## dried non-crystalline SiO2 with strained, surface-exposed Si and free OH at an areal density of 1.4 nm⁻², O atom (in CO2; bonded to C, and to Si of the surface) of reacted CO2 (inserted into a surface Si-O bond), coverage 0.69 per nm²
r2SCAN+rVV10 results
remark: one small patch, and a learned potential made the glass; the surface is metastable, as it has a lower form; other products may be lower
O-C bond distance: 1.34 angstrom
d(O–Si_surf): 1.66 angstrom
Δz above the uppermost heavy atom of the adsorbate-free surface: -0.1 angstrom